With r2SCAN+D3(BJ), we obtain for C2Cl4N3As (Cmcm) a mean atomic volume of 20 A^3/atom. With r²SCAN, we obtain for BaSrLaNbO6 (Cm) (remark: doubtful) a reciprocal of the direction-averaged inverse hole effective mass of 3.303 mₑ. With r²SCAN, we obtain for CdS (R3m, No. 160) (ε_[1-100] = -3%, uniaxial) a me* of 0.15 mₑ. Experiment gives unstrained CdS (hexagonal, P63mc) an electron mass of 0.21 m_e. With PBEsol, we obtain for Y2Mn3CrSi4 (P-4m2) a ΔHf of -0.6 eV per atom. With GLLB-SC, we obtain for SSeTe2Zn4 (Cm, No. 8) (ε_[001] = +0.8%, uniaxial) a reciprocal of the direction-averaged inverse hole effective mass of 0.308 mₑ. Calculations on ordered Hf0.5Ti0.5F3 (Fm-3m, No. 225) with LDA yield a net magnetic moment μ of 0.2 μB/atom. With PET-OMat-S (machine-learned potential), we obtain for CaNb2S6 (C2/m, No. 12) (ε_[100] = -3%, uniaxial) a strain energy per atom of 3.355 meV per atom and a uniaxial stress σ (positive in tension) of -1.280 GPa. With r2SCAN+D3(BJ), we obtain for HfS2Se2Zr (P2/m, No. 10) a ΔHf of -1.7 eV per atom. Calculations on CHf2N4 (P-3m1, No. 164) ((0001) biaxial strain, ε = +3%) with PBEsol yield a me* of 1.06 mₑ. Calculations on AlCa2Zn7 (P-4m2, No. 115) with PBEsol yield a ρ_calc of 5.151 g/cm3, a mean distance to the closest neighbouring atom of 2.630 Å and a ⟨d⟩ from the Ca site to its 16 NNs of 3.279 Å. With HSE06, we obtain for AsO8Sc2V (I-4, No. 82) (ε_[001] = +2%, uniaxial) a calculated band gap Eg of 4.3 eV. Calculations on CdMg4STe6Zn2 (Cm, No. 8) with r²SCAN yield a ΔHf of -0.9 eV per atom.